Computed values

With r2SCAN+rVV10, we obtain for strontium and niobium co-doped tetragonal-phase HfO2 (P42/nmc), at 3.12% and 6.25% of cation sites, respectively (fully relaxed Hf29Nb2SrO64 supercell, one special quasi-random structure) (remark: the tetragonal cell is distorted, and is tetragonal only on average) an average transverse effective charge Z*T of Nb of 6.27 e, an average transverse effective charge Z*T of Hf of 5.28 e, an average transverse effective charge Z*T of Sr of 2.58 e and an average transverse effective charge Z*T of O of -2.63 e.